First-principles data

Crystal & Space group & Case & Theory & Remark & Result & expt. \\
\hline
orthorhombic TiBaO3 & - & nickel dopant on a titanium site, substituted fraction x = 1/8 & r2SCAN meta-GGA & - & theoretical widest gap near the Fermi level 1.032 eV; theoretical gap between filled and empty levels 0.939 eV & TiBaO3 (P4mm): band gap 3.3 eV (n-type) \\
Cu4LaCa2Si4 & #71 & neutral vacancy on the copper sublattice (3-fold site), 33-atom supercell & r²SCAN+SOC & - & density of states within about 0.4 eV of the Fermi level 0.419 states/eV per atom & - \\
AlCrTaC & #186 & (10-10) facet, 5.1 Å thin film & AM05 & - & density of states within about 0.2 eV of the Fermi level 0.793 states/eV per atom; largest spin moment on one atom 2.487 μB & - \\
Ti2Se3 & R-3c & (11-20) surface, 12.5 Å film & HSE06 hybrid DFT & doubtful: it includes the strain energy of another functional's geometry & surface energy 0.7 J/m2 & - \\
Pd2P & #225 & (111) facet, 16.3 Å thin film & DFT (PBEsol) & - & surface energy 0.9 J/m2 & - \\
Mo8V3 & #12 & titanium dopant on a vanadium site (site 2 of 2), substituted fraction x = 1/9 & HSE06 hybrid DFT & doubtful: it includes the strain energy of another functional's geometry & substitution energy 0.0 eV & - \\
HgB2C8N8 & #164 & 2D form, thickness of 2 layers & r²SCAN+D3(BJ) & - & electron affinity 5.0 eV & - \\
CaGeO3 & #15 & (001) facet, 5.4 Å thin film & r2SCAN meta-GGA & - & ionization potential 6.2 eV & - \\
CdAgLaP2 & #156 & neutral vacancy on the cadmium sublattice, 45-atom supercell & r2SCAN meta-GGA & - & mean outward shift of the defect site's first shell of neighbours 0.023 Å; largest shift of a host atom 0.119 Å & - \\
Hf3Zn2In & P4/mmm & (101) surface, 11.7 Å film & r2SCAN meta-GGA & - & surface energy 1.9 J/m2 & - \\
HfZrN2 & P-6m2 & (11-20) surface, 6.3 Å film & DFT (PBEsol) & - & surface energy 2.8 J/m2 & - \\
MnBiNbO5 & P1 & Cd substituting for Bi, 1 in 4 & BEEF-vdW & doubtful: it includes the strain energy of another functional's geometry & substitution energy 0.6 eV & - \\
Rb3As2 & #15 & - & MACE-MPA-0 (machine-learned potential) & - & shear modulus (Hill average) 7.43 GPa; Young's modulus (Hill average) 18.97 GPa; Poisson's ratio (Hill average) 0.277; longitudinal speed of sound in a polycrystal 2.634 km/s; transverse speed of sound in a polycrystal 1.464 km/s; elastic Debye temperature 143.2 K & - \\
Ca4Ag2BiSbS8 & C2/m & - & DFT (PBEsol) & - & formation energy -1.1 eV/atom & - \\
CoAu2Zn5 & I4/mmm & (100) surface, 3.9 Å film & HSEsol & doubtful: it includes the strain energy of another functional's geometry & surface energy 1.2 J/m2 & - \\
SnCu2Au2Sb & #107 & - & r²SCAN-L & doubtful: it includes the strain energy of another functional's geometry & formation energy 0.0 eV/atom & - \\